formula & symmetry & case & functional & remark & result \\
\hline
Ge3NbSe8 & No. 221 & at 4.5 GPa & RPBE & - & electronic density of states near the Fermi level (within about 0.4 eV) 0.612 states/eV per atom \\
Hf3MoN2 & No. 38 & - & GGA-PBEsol & - & ΔE_f -1.17 eV per atom \\
AlB5N6 & No. 38 & at 1.5 GPa & GFN1-xTB (tight binding) & - & effective mass of electrons 0.88 m_0 \\
spinel ZnIn2O4 & No. 227 & +2% uniaxial strain along [111] & GGA-PBE & - & cell length a 9.082 Å; density 6.368 g cm⁻³; avg. NN distance r_NN 2.107 Å; shortest O–X distance (X in the first shell) 2.059 Å; longest O–neighbour distance in the first coordination sphere 2.216 Å; average strain perpendicular to the loading direction -0.544 % \\
Zr4MoC5 & No. 166 & +0.8% uniaxial strain along [0001] & r²SCAN & - & cell length a 3.272 Å; c 40.45 Å; density 6.918 g cm⁻³; avg. NN distance r_NN 2.308 Å; shortest Mo–X distance (X in the first shell) 2.241 Å; longest Mo–neighbour distance in the first coordination sphere 2.241 Å \\
CdMnTe2 & No. 8 & +1.5% biaxial strain in the (001) plane, other dimensions held & GGA-PBEsol & - & largest local spin magnetic moment μ_spin 4.156 μ_B; average in-plane stress (σ_xx + σ_yy)/2 (tensile > 0) 1.336 GPa \\
EuNi2Ge2 & I4/mmm & - & revPBE & - & net magnetization 1.38 Bohr magnetons per atom \\
ZnSnBi2 & No. 160 & - & PET-MAD-S 1.6 (machine-learned potential) & - & ΔE_f 0.05 eV per atom \\
GaSBr & - & 2D sheet, +0.5% biaxial strain in its plane & PET-MAD-S 1.6 (machine-learned potential) & - & E_strain 0.424 meV per atom; mean normal membrane stress (tension positive) 0.461 N/m \\
Zr2N2S & P-3m1 & -1.2% biaxial strain in the (11-20) plane & GGA-PBEsol & - & calculated direct gap E_g,dir 1.556 eV \\
Hf2ZrSi3N8 & No. 1 & +2% biaxial strain in the (010) plane, other dimensions held & GGA-PBEsol & - & reciprocal of the direction-averaged inverse hole effective mass 1.423 m_0; E_strain 9.663 meV per atom; average in-plane stress (σ_xx + σ_yy)/2 (tensile > 0) 6.665 GPa \\
Cs2HfCdBr6 & No. 164 & - & GGA-PBEsol & - & atomic volume 33.2 Å3/atom \\
NaLaSn2O6 & Fm-3m & at 7.5 GPa & r²SCAN & - & calculated E_gap 3.07 eV \\
NbW2Mo2 & No. 69 & +1% biaxial strain in the (100) plane & PET-MAD-S 1.6 (machine-learned potential) & - & atomic volume 16.5 Å3/atom \\
Co3Ni3Cd2C2 & No. 99 & - & GGA-PBEsol & - & net magnetization 0.07 Bohr magnetons per atom \\
HfTi3Si4 & No. 47 & +4.5% biaxial strain in the (010) plane, other dimensions held & GGA-PBEsol & doubtful: the k-mesh, or the interpolation on it, may be too coarse & electronic density of states near the Fermi level (within about 0.2 eV) 0.583 states/eV per atom \\